| compound | system | theory | remark | result |
|---|---|---|---|---|
| germanium | K in an interstitial position (K_i), lowest-energy state along the hop path | HSE06 | the same calculation in r2SCAN missed its lab check | one third of the trace of the isotropic elastic dipole tensor, Tr(P)/3, in the +1 charge state with the Fermi energy at the valence-band edge (positive if the defect expands the lattice) 14.1 eV |
| magnesium oxide | Hg dopant on a Mg site (Hg_Mg), most stable geometry for each charge state | DD-r2SCAN | not checked against measurements | diagonal component of the isotropic elastic dipole tensor, P_11 = P_22 = P_33 (charge state 0, positive for lattice expansion) 13.5 eV |